DFT results

| crystal | symmetry | method | enthalpy of formation [eV per atom] |
|---|---|---|---|
| YPd2Zn9 | I41/amd | r²SCAN | -0.39 |
| Nd2Pd3Ge5 | Ibam | r²SCAN | -0.78 |
| Cr₅NaS₈ | No. 8 | r²SCAN | -1.10 |
| Mg(VO)₂(PO₄)₂·4H₂O | No. 87 | r2SCAN+U | -1.96 |
| AuLaGe₃ | No. 63 | r²SCAN | -0.47 |
| C₈H₈N₆NiS₂ | No. 14 | r2SCAN+rVV10 | -0.04 |
| MnTl₃Cl₆ | No. 2 | r2SCAN+U+rVV10 | -1.23 |
| CaPbCu2F8 | I-4 | r2SCAN+U | -2.59 |
| USr₃Na₂S₆ | No. 12 | r2SCAN+rVV10 | -2.06 |
| TiZrRb₂S₅ | No. 36 | r2SCAN+rVV10 | -1.62 |
| Ga₂FeSc₈ | No. 12 | r²SCAN | -0.25 |
| Cr₂MnK₃S₆ | No. 12 | r²SCAN | -1.20 |
| NiZnF₅ | No. 14 | r2SCAN+U | -2.14 |
| ThLa₂ | No. 139 | r²SCAN | 0.00 |
| Pd₂NiTi | No. 123 | r²SCAN | -0.54 |
| BaSnAs₂O₈ | No. 147 | r²SCAN | -1.91 |